r2SCAN+rVV10 gives SbS8Cl3 (No. 2) a shear modulus of 6.0 GPa, a Young's modulus of 15.2 GPa, a Poisson ratio of 0.26, a density of 2.56 g/cm³, a hydrostatic bulk modulus of 10.5 GPa and a universal anisotropy index of 0.45.
DFT-r2SCAN gives the nickel aluminum antimonide Ni12Al3Sb (No. 123) (remark: metallic, and in good metals electrons carry most of the heat) a bulk over shear modulus of 1.94, a longitudinal sound speed of 6.35 km/s, a transverse sound speed of 3.51 km/s, a mean sound speed of 3.91 km/s, a Debye temperature of 517 K and a minimum lattice thermal conductivity of 1.5 W/(m K).
r2SCAN+rVV10 predicts that the rubidium manganese thorium sulfide RbMnThS4 (No. 2) has a net magnetic moment of 0.0 μB/atom.
r2SCAN + spin-orbit coupling gives NaInSeS (No. 24) a valence spin splitting of 5 meV, a valence spin splitting coefficient α of 0.12 eV Å and a conduction spin splitting of 0.00 meV.
DFT-r2SCAN gives the lanthanum rhodium palladium germanide La3Rh2Pd2Ge4 (No. 71) a field gradient Vzz (Rh) of 13.2 ×10²¹ V/m², a field gradient's asymmetry (Rh) of 0.23, a field gradient Vzz (Pd) of 3.68 ×10²¹ V/m², a field gradient's asymmetry (Pd) of 0.18, a quadrupole coupling size (Pd) of 58.8 MHz and a highest NQR line (Pd) of 17.5 MHz.
DFT-r2SCAN gives the Sr-Pd-Ga compound SrPd3Ga2 (No. 191) a colour CIELAB (L*) of 84, a colour CIELAB (a*) of -3, a colour CIELAB (b*) of 12 and a colour CIELAB (C*) of 12.
DFT-r2SCAN gives MnPt3Cu (Cmcm) a resistivity times mean free path along worst axis of 18.9 ×10⁻¹⁶ Ω m².
DFT-r2SCAN predicts that the calcium palladium copper arsenide Ca2PdCu4As3 (No. 115) has a nearest neighbours (Cu–As) of 2.33 Å, a nearest neighbours (Pd–Cu) of 2.49 Å and a nearest neighbours (Ca–As) of 3.12 Å.
DFT-r2SCAN gives the Sr-Cu-Al compound Sr2Cu6Al3 (No. 167) a resistivity times mean free path along worst axis of 31.2 ×10⁻¹⁶ Ω m².
DFT-r2SCAN gives orthorhombic yttrium molybdate (No. 60) a mean electron effective mass of 1.90 m_e.
r2SCAN+rVV10 gives the silver tantalum fluoride AgTa2F12 (No. 2) a hole density of states mass of 13 m_e, an effective density of valence states at 300 K of 1.2e+21 per cm³, a distance to the next valence band of its spin of 0.89 eV and a distance to the valence top of the other spin of 0.21 eV.
DFT-r2SCAN predicts that the Pd-Sn compound Pd7Sn (No. 225) (remark: metallic, and in good metals electrons carry most of the heat) has an electronic thermal conductivity by Wiedemann Franz at 300 K of 34 W/(m K), a bulk over shear modulus of 4.04, a longitudinal sound speed of 4.49 km/s, a transverse sound speed of 1.94 km/s, a mean sound speed of 2.19 km/s, a Debye temperature of 262 K and a minimum lattice thermal conductivity of 0.75 W/(m K).
DFT-r2SCAN predicts that the Sc-Mg-Rh compound Sc3Mg2Rh (No. 65) has a reflectance (450 nm) of 43 %, a reflectance (550 nm) of 53 %, a reflectance (633 nm) of 58 % and a reflectance (650 nm) of 58 %.
r2SCAN+rVV10 predicts that the bismuth neptunium chloride BiNpCl6 (No. 148) has a site moments (Np) of 3.67 μB.
DFT-r2SCAN predicts that Y2MgS4 (Pnma) has a formation energy of -2.2 eV/atom.
DFT-r2SCAN gives PrNi2Sn2 (I4/mmm) a states at Fermi level with spin-orbit coupling of 0.68 per eV per atom.
r2SCAN+U+rVV10 predicts that the rubidium calcium manganese chloride RbCaMnCl5 (No. 15) has a formation energy of -2.2 eV/atom.
DFT-r2SCAN gives LaAgAsO (No. 129) a permittivity at 633 nm (ε1) of 4.4 and a permittivity at 633 nm (ε2) of 1.8.
DFT-r2SCAN gives PdSe (palladium monoselenide) (No. 194) a resistivity times mean free path along worst axis of 18.2 ×10⁻¹⁶ Ω m².
DFT-r2SCAN gives Ra2YIrO6 (Fm-3m) a volume of 15 Å³/atom.
r2SCAN+rVV10 predicts that C16H22O14P4Pr2 (No. 2) (remark: 4f levels left out) has a gap slope with pressure of -49.9 meV/GPa, a calculated gap slope with log volume of 1.62 eV, a calculated least direct gap slope with log volume of 1.58 eV and a hydrostatic bulk modulus of 32.4 GPa.
r2SCAN+rVV10 gives ordered ZrI1.5Cl1.5 (No. 38) a mean Bader basin volume (Zr) of 14.2 Å³, a mean Bader basin volume (I) of 47.2 Å³ and a mean Bader basin volume (Cl) of 32.6 Å³.
DFT-r2SCAN gives Li4AsF (No. 36) a formation energy of -1.6 eV/atom.
r2SCAN+rVV10 predicts that the lithium indium bromide Li3InBr6 (No. 15) has a nearest neighbours (In–Br) of 2.67 Å and a nearest neighbours (Li–Br) of 2.67 Å.